## trigonal ZrHf2S2Se4 [P3m1], at the lattice parameters of ZrPt2S2Se4
r²SCAN+D3(BJ) results
mean nearest-neighbour distance: 2.587 Å
⟨d⟩ from the Hf site to its 6 NNs: 2.605 Å

## Pb2SSe [C2/m], -3% biaxial strain in the (001) plane, other dimensions held
DFT-r2SCAN results
mean nearest-neighbour distance: 2.944 Å
shortest S–neighbor distance in the first coordination shell: 2.916 Å
maximum first-shell bond length around sulfur: 3.002 Å